First-principles data

Calculations on monoclinic Ag2KCs3P2 [Pm] with PBEsol (remark: doubtful) yield an electron effective mass of 0.43 m₀.

Calculations on tetragonal Ga6AgLa [P4/mmm] with r²SCAN yield a near-Fermi-level density of states (DOS, window half-width ≈ 0.2 eV) of 0.229 states/eV per atom.

Calculations on tetragonal Cs2SCl4IBr [I4mm] with r²SCAN yield a formation enthalpy of -1.14 eV atom⁻¹.

With r²SCAN, we obtain for orthorhombic In3ZnAg4La2 [Amm2] (+6.75% shear deformation between [100] and [010]) a nearest-neighbor distance averaged over all atoms of 2.770 Å, a shortest center-to-vertex distance in the La coordination polyhedron of 3.368 Å and a longest La bond length in the first coordination shell of 4.241 Å.

Calculations on cubic HfRaO3 [Pm-3m] with OFR2 yield a formation enthalpy of -3.46 eV atom⁻¹.

With PBEsol, we obtain for Ca4Zn2NiRu3 [Cm] a compression modulus of 81 GPa.

Calculations on rhombohedral MoTa2N3 [R32] (uniaxial strain ε = +2% along [0001]) with r²SCAN yield an atomic volume of 10.7 Å^3/atom.

With LDA, we obtain for tetragonal Sc2Ba2O5 [P4/mmm] (at a pressure of 3 GPa) an atomic volume of 14.6 Å^3/atom.

Calculations on hexagonal CuAuV4C2 [P-6m2] with PBEsol (remark: without LO-TO splitting) yield a top zone-centre optical mode of 737 cm⁻¹.

Calculations on monoclinic KSeO2Br [P2_1/m] with r²SCAN yield a θ_D from elastic constants of 126.0 K.

With r²SCAN, we obtain for rhombohedral ordered Ba0.5Sr0.5F [R-3m] ((0001) biaxial strain, ε_∥ = +3%, ε_⊥ = 0) a nearest-neighbor distance averaged over all atoms of 2.528 Å, a shortest center-to-vertex distance in the Ba coordination polyhedron of 2.785 Å and a longest Ba bond length in the first coordination shell of 2.785 Å.

Calculations on rhombohedral AcCsSeTe [R3m] (uniaxial strain ε = -1.6% along [0001]) with DSH yield a calculated minimum direct energy gap of 3.746 eV.

With r2SCAN+D3(BJ)-ATM, we obtain for tetragonal La2Sr3O6 [I4/mmm] a mean high-frequency relative permittivity of 3.771, an isotropically averaged refractive index n(λ → ∞) of 1.942 and a double refraction (n_e − n_o) of 0.010.

With PBEsol, we obtain for In3BP4 [Pmm2] (on the lattice of Ga3BP4) a near-Fermi-level density of states (DOS, window half-width ≈ 0.2 eV) of 0.054 states/eV per atom.

With PET-OMat-S (machine-learned potential), we obtain for monoclinic Zn2HgCdSe4 [Cm] a θ_D from elastic constants of 203.4 K.

Calculations on tetragonal W2HfTa3 [P4/mmm] with HSE06 yield a near-Fermi-level density of states (DOS, window half-width ≈ 0.2 eV) of 0.827 states/eV per atom, a G_Hill of 58.97 GPa, a Young's modulus (Voigt–Reuss–Hill average) of 161.1 GPa, an elastic stiffness constant C11 of 328.5 GPa, an elastic stiffness constant C12 of 139.6 GPa and an elastic stiffness constant C13 of 146.3 GPa.

Calculations on δ-Al3Pd2 [P-3m1] with SCAN yield a formation enthalpy of -0.96 eV atom⁻¹.

With PET-OMAD-S (machine-learned potential), we obtain for rhombohedral MgBa4Se5 [R-3m] (remark: without LO-TO splitting) a top zone-centre optical mode of 237 cm⁻¹.

With r2SCAN+D3(BJ)-ATM, we obtain for hexagonal CaSrOTe [P6_3mc] an electron effective mass of 0.38 m₀.

Calculations on TlMgInI2Br4 [C2] with TM yield an atomic volume of 35.0 Å^3/atom.

Calculations on rhombohedral PtSrBaGe [R3m] with HSE06 (remark: without LO-TO splitting) yield a top zone-centre optical mode of 176 cm⁻¹.

With PET-OMat-S (machine-learned potential), we obtain for SrCaMgAsSb [Cmc21] a compression modulus of 36 GPa.

With r²SCAN, we obtain for orthorhombic Zn2Cd3STe4 [Imm2] a formation enthalpy of -0.60 eV atom⁻¹.

Calculations on zinc blende BeS with PBEsol yield a calculated minimum direct energy gap of 5.542 eV.